Computed values

According to PBE0-D3(BJ), the gas-phase reaction CoCl2 + NH3 → CoCl(NH2) + HCl (remark: not checked against measurements) has a molar enthalpy of reaction, Δ_rH_m, at 298 K of 100.8 kJ mol⁻¹ and an entropy of reaction at 298 K and 1 bar of 14 J/(mol K).

At the ωB97M-V//PBE0-D3(BJ) level, the gas-phase reaction AlH2(iPr) → AlH3 + propene (remark: not checked against measurements) shows a molar enthalpy of reaction, Δ_rH_m, at 298 K of 99.2 kJ mol⁻¹, a G(products) − G(reactants) at 298 K and 1 bar of 59 kJ mol⁻¹, a G(products) − G(reactants) at 500 K and 1 bar of 30 kJ mol⁻¹ and a G(products) − G(reactants) at 700 K and 1 bar of 2 kJ mol⁻¹.